Crystal	Space group	Method	Result
MnFe₂Pt	I4/mmm, #139	DFT-r2SCAN	maximum ρλ over the transport axes 13.7 ×10⁻¹⁶ Ω m²; degree of spin polarization of the current 6 %
ZrAu₂	I4/mmm, #139	DFT-r2SCAN	maximum ρλ over the transport axes 42.5 ×10⁻¹⁶ Ω m²
NbWMo4	C2/m	DFT-r2SCAN	maximum ρλ over the transport axes 8.55 ×10⁻¹⁶ Ω m²
Ba₂Mg₆AgGa	R-3m, #166	DFT-r2SCAN	maximum ρλ over the transport axes 47.8 ×10⁻¹⁶ Ω m²
CaNi₂Ir₃	P6/mmm, #191	DFT-r2SCAN	maximum ρλ over the transport axes 11.1 ×10⁻¹⁶ Ω m²
Cr₄ZnGaN₂	P-6m2, #187	DFT-r2SCAN	maximum ρλ over the transport axes 53.0 ×10⁻¹⁶ Ω m²
Tl₂InSe₃	C2/c, #15	r²SCAN+rVV10	maximum ρλ over the transport axes 126 ×10⁻¹⁶ Ω m²
HfZn	Cmcm, #63	DFT-r2SCAN	maximum ρλ over the transport axes 20.2 ×10⁻¹⁶ Ω m²
BaCu₂InSe₄	I-42m, #121	r²SCAN+rVV10	maximum ρλ over the transport axes 97.8 ×10⁻¹⁶ Ω m²
ScMg2In5	I4/mmm	DFT-r2SCAN	maximum ρλ over the transport axes 12.2 ×10⁻¹⁶ Ω m²
Sr₂ZrRh₄Sb₃	P-4m2, #115	DFT-r2SCAN	maximum ρλ over the transport axes 33.1 ×10⁻¹⁶ Ω m²
LiCeGe₂	Pnma, #62	DFT-r2SCAN	maximum ρλ over the transport axes 80.8 ×10⁻¹⁶ Ω m²; degree of spin polarization of the current -25 %
TmCuSb₂	P4/nmm, #129	DFT-r2SCAN	maximum ρλ over the transport axes 52.0 ×10⁻¹⁶ Ω m²
CaLaNi2As2	P-3m1	DFT-r2SCAN	maximum ρλ over the transport axes 966 ×10⁻¹⁶ Ω m²
CoSn2	C2/m	DFT-r2SCAN	maximum ρλ over the transport axes 24.5 ×10⁻¹⁶ Ω m²
Rh3Te4	C2/m	DFT-r2SCAN	maximum ρλ over the transport axes 28.7 ×10⁻¹⁶ Ω m²
MgIn₂Sn₃	Cmmm, #65	DFT-r2SCAN	maximum ρλ over the transport axes 15.0 ×10⁻¹⁶ Ω m²
Sr₂Pd₆BiP	Pmmn, #59	DFT-r2SCAN	maximum ρλ over the transport axes 90.9 ×10⁻¹⁶ Ω m²
TiMo	Cmmm	DFT-r2SCAN	maximum ρλ over the transport axes 6.00 ×10⁻¹⁶ Ω m²
Nb₂Rh₄Zn₃	C2/m, #12	DFT-r2SCAN	maximum ρλ over the transport axes 34.3 ×10⁻¹⁶ Ω m²
Mg₂Sb	I4/mmm, #139	DFT-r2SCAN	maximum ρλ over the transport axes 46.5 ×10⁻¹⁶ Ω m²
ordered LaSb₀.₂₅As₀.₇₅	Pmmm, #47	r²SCAN+rVV10	maximum ρλ over the transport axes 642 ×10⁻¹⁶ Ω m²
CoMn2Te4	C2/m	DFT-r2SCAN	maximum ρλ over the transport axes 26.0 ×10⁻¹⁶ Ω m²; degree of spin polarization of the current 90 %
Mg₆IrCu₅	Cmmm, #65	DFT-r2SCAN	maximum ρλ over the transport axes 10.8 ×10⁻¹⁶ Ω m²